## Sn2CuBa(150) slab [Cmcm]
DFT-LDA results
work function: 3.71 eV

## Y5Os2O12 [C2/m]
DFT (r2SCAN) results
magnetic moment: 0.00 μB/atom

## ZnZr2C [P6_3/mmc]
DFT (r2SCAN) results
mass per unit volume: 6.31 g/cm3
energy above the convex hull of competing phases: 117 meV per atom
cohesive energy Ec: 5.69 eV per atom
density of states at the Fermi level: 0.70 per eV per atom

## FeCd6O8 [I4/mmm]
DFT (r2SCAN) results
remark: the magnetic order is undecided
magnetic moment: 0.00 μB/atom

## ordered In2Se0.5S2.5 [Pmmn]
r2SCAN+rVV10 results
cell volume per atom: 24.3 A^3/atom

## TlTcO3 [Pm-3m]
DFT (r2SCAN) results
magnetic moment: 0.00 μB/atom

## rubidium fluorosulfite (RbSO2F) [P2_1/m]
hybrid DFT (HSE06) results
calculated direct band gap: 5.52 eV

## ZnNiLa2 [P2_1/m]
DFT (r2SCAN) results
superconducting gap variation over the Fermi surface (r2SCAN): 45 %
r2SCAN superconducting coherence length in the clean limit: 155 nm
clean-limit London penetration depth (r2SCAN): 100 nm
λ⟨ω²⟩ (r2SCAN): 69 meV²
α²F-weighted log-average phonon energy from r2SCAN: 8.0 meV